Crystal	Method	Length of the breaking C-Br bond in the transition state [Å]	Transition-state imaginary-mode wavenumber with immobile slab atoms, sign dropped [cm-1]	net QTAIM charge on the adsorbate in the transition state [e]	Zero-point energy correction to the forward activation energy [eV]
splitting of adsorbed CH3Br into adsorbed CH3 and one bromine adatom on the nitrogen-terminated (10-11) plane of epsilon-phase TaN	rev-vdW-DF2	2.78	118	-0.49	-0.10
CH3Br(ads) → CH3(ads) + Br(ads) on Si-terminated tetragonal MoSi2(112)	rev-vdW-DF2	2.39	332	-0.23	-0.05
*CH3Br → *CH3 + *Br over Mo(321)	rev-vdW-DF2	2.33	223	-0.30	-0.05